Calculated properties

1. monoclinic ZrO₂ (space group P21/c) in which lanthanum substitutes for 12.5% of the cations, filling one by one consecutive cation layers normal to b of the polar phase, and 3.12% of the oxygen sites are left empty to compensate, stress-free, Zr28La4O62 cell: PBEsol orientationally averaged static dielectric constant, clamped cell 22.6, minimum principal value of the static relative permittivity tensor at fixed strain 19.8, middle principal static relative permittivity at fixed strain 23.3, largest eigenvalue of the static dielectric tensor at fixed strain 24.7
2. non-crystalline InGaZnO₄, Ga atom (bonded to 4 O at 1.79 to 1.94 Å), defect-free, quenched sample 5: r2SCAN with semicore states (remark: such values missed their lab check; a learned potential made the glass) nuclear quadrupole coupling constant C_Q of ⁷¹Ga 27.1 MHz